Simulation summary

formula  symmetry  case  expt.  method  remark  result
NbBiO5  No. 9  -  -  SevenNet-l3i5 (machine-learned potential)  -  shear modulus (Hill average) 46.93 GPa; Young's modulus (Hill average) 119.0 GPa; Poisson's ratio (Hill average) 0.268; longitudinal speed of sound in a polycrystal 4.707 km/s; transverse speed of sound in a polycrystal 2.649 km/s; elastic Debye temperature 368.1 K
ScAlB2N4  No. 6  -  -  PET-OMat-S (machine-learned potential)  -  bulk modulus 169 GPa
CaZnO2  No. 141  -  -  HSE06@PBE  -  calculated smallest direct gap 4.660 eV
RuCoPtSi6  P3m1  -  -  DFT-LDA  -  density of states within about 0.2 eV of the Fermi level 0.352 states/eV per atom
GeSi3  No. 10  (001) in-plane biaxial strain of +2.4%  -  DFT (PBEsol)  -  lowest optical phonon at the zone centre (negative if imaginary) 75.24 cm⁻¹
Y2GaScN4  No. 156  at p = 3 GPa  -  DFT (PBE)  -  lattice constant a 3.722 Å; lattice constant c 10.09 Å; density 4.781 g/cm³; mean distance to the nearest neighbour 2.094 Å; mean distance from the Sc site to its 4 nearest neighbours 2.139 Å
Li6PAs  P-6m2  -  -  HSE06@PBE  -  calculated smallest direct gap 2.707 eV
CuNi2AuSn2  P-3m1  on the lattice of CuPd2AuSn2  -  DFT (PBE)  -  density of states within about 0.2 eV of the Fermi level 0.419 states/eV per atom
SrPd2Ge2  No. 139  -  -  DFT-LDA  -  volume 19.1 Å³/atom
CuCrS2  No. 160  biaxially strained by +3% in the (0001) plane, cell otherwise fixed  -  DFT (PBEsol)  doubtful  mean in-plane stress, positive in tension 5.830 GPa
In2VPO8  No. 38  biaxially strained by +3.6% in the (001) plane, cell otherwise fixed  -  rev-vdW-DF2  -  energy relative to the unstrained cell 22.87 meV/atom; mean in-plane stress, positive in tension 7.064 GPa
Hf2WTiO8  C2/m  -  -  DFT (PBE)  doubtful  density of states within about 0.4 eV of the Fermi level 0.534 states/eV per atom
InPS3  No. 71  -  -  DFT (PBE)  doubtful  lattice constant b 8.109 Å
TiTaNb2N4  No. 156  with the lattice vectors of ZrTaNb2N4  -  DFT (PBEsol)  -  density of states within about 0.2 eV of the Fermi level 0.284 states/eV per atom
Cu3Sn  P63/mmc  +3% uniaxial strain along [1-100]  -  MACE-MPA-0 (machine-learned potential)  without LO-TO splitting  highest zone-center phonon frequency 196 cm-1
SnO  -  2D sheet, under an in-plane biaxial strain of +1%  -  SevenNet-0 (machine-learned potential)  -  lowest optical phonon at the zone centre (negative if imaginary) 96.55 cm⁻¹
Cu2MnSnTe4  No. 121  -  -  DFT (PBEsol)  -  net magnetic moment 0.57 μB/atom
ZnTiIr2  No. 225  (111) in-plane biaxial strain of -2.4%  -  PW91  doubtful  density of states within about 0.2 eV of the Fermi level 0.099 states/eV per atom
Ba2TiSnO6  No. 225  -  -  WC  -  mean electron effective mass 0.45 m_e
NaI  Fm-3m  -4.5% uniaxial strain along [111], other dimensions held  -  r2SCAN meta-GGA  -  mean electron effective mass 0.28 m_e
PtAu  No. 221  -  -  DFT (PBEsol)  -  density 20.32 g/cm³; mean distance to the nearest neighbour 2.751 Å; lattice constant a 3.176 Å; shortest distance from Au to another atom 2.751 Å
MgCdSn2O4  P4mm  -  -  DFT-LDA  -  volume 16.5 Å³/atom
NiAs-type PtSb  P63/mmc  -  a = 4.13, c = 5.47 Å (NiAs type)  DFT (PBE)  -  density 12.28 g/cm³; mean distance to the nearest neighbour 2.787 Å; lattice constant a 4.227 Å; lattice constant c 5.538 Å; mean distance from the Pt site to its 8 nearest neighbours 2.796 Å
InAl2Sb3  No. 156  -  -  GW (G0W0@LDA)  -  calculated smallest direct gap 0.787 eV